DFT results

Within PET-OMat-S (machine-learned potential), Li2Sb2Se3S (P1) (remark: doubtful: the cell and its end members may not have kept one structure) is found to have a ΔH_mix relative to LiSbS2 (C2/c) and LiSbSe2 (C2/c) of -4.855 meV per atom.